When a Zn atom (neighbours O at 1.90, 1.95 and 2.01 Å; H at 1.66 Å; nearest metal Zn at 2.81 Å; 1.66 Å from the defect) at an O vacancy holding one H (charge -1; as H on metal; the missing O was bonded to 4 Zn; nearest metals Zn at 1.7 Å, Zn at 2.0 Å, Zn at 2.3 Å, Zn at 2.7 Å and Zn at 3.3 Å) in amorphous oxide of Ga and Zn in the atomic ratio 1:2 is calculated with HSE06 ΔSCF on r2SCAN geometries (remark: not checked against measurements; a learned potential made the glass; it may ionize in a larger cell; metals trap two of the electrons, and in HSE06 such forms are almost never as stable as charge +1; includes a lasting rearrangement of the glass; without the cell's charged background, about 0.2 eV higher per unit of positive charge), the core-level Zn 2p binding-energy shift (relative to its element's mean in the defect-free film) is 0.27 eV.